First-principles data

compound  symmetry  system  method  remark  result
GeSi2O6  C2  uniaxial strain ε = -1.2% along [100]  PBE+D3(BJ)  doubtful  hole eff. mass (directional harmonic avg.) 3.427 m_0
YSc2AlN4 (yttrium scandium aluminum nitride)  P2/m  -4.5% uniaxial deformation along [010], cell otherwise fixed  GGA-PBEsol  -  average nearest-neighbour interatomic distance 2.154 Å; minimum first-shell distance around Sc 2.140 Å; largest Sc–ligand distance in the first coordination shell 2.283 Å
WMoCSi  Pmm2  (100)-plane biaxial strain: +1%  PET-OMAD-S (machine-learned potential)  -  E_strain 2.347 meV atom⁻¹; average in-plane stress (tensile positive) 3.009 GPa
intermetallic ThAu2Al2  P4/nmm  -  GGA-PBEsol  -  DOS within ~0.2 eV of E_F 0.405 states/eV per atom; Voigt–Reuss–Hill shear modulus 51.11 GPa; E_Hill 135.2 GPa; C11 197.9 GPa; C12 71.34 GPa; C13 109.3 GPa